DFT results

Bi$_2$MgFeO$_6$ [No. 146] by r2SCAN+U → maximum local magnetic moment 3.92 μB, spontaneous magnetization 0.00 T, FM stabilisation energy against the most favourable competing order -1 meV per magnetic atom
Cs3NiO2(O2)2 [P-1] by r2SCAN+U → maximum local magnetic moment 0.78 μB, spontaneous magnetization 0.00 T, FM stabilisation energy against the most favourable competing order -7 meV per magnetic atom